We ran r2SCAN on HSE06 geometries on In incorporated on the Hf sublattice complexed with H at an interstitial site (In<sub>Hf</sub>–H<sub>i</sub>) in baddeleyite-type hafnium oxide (charge +1, spin 1/2, about C1 symmetry, nucleus: Hf with 7 O at 2.07 to 2.20 Å, 2.07 Å from the atom with the most spin) (remark: the isotropic part lacks core polarization) and found that its isotropic hyperfine coupling constant of ¹⁷⁷Hf is -21.3 MHz and its dipolar ¹⁷⁷Hf hyperfine coupling constant T (A∥ = a<sub>iso</sub> + 2T) is 0.69 MHz.